We ran r2SCAN on Au4SbSn in F-43m and found that its unscreened free-carrier plasma energy ħω_p is 5.04 eV, its lowest-energy plasmon is 11.91 eV, its total solar absorptance of an opaque surface is 38 %, its T_lum (film thickness 10 nm) is 19 % and its ⟨ε_2^inter⟩ (800–2500 nm) is 42.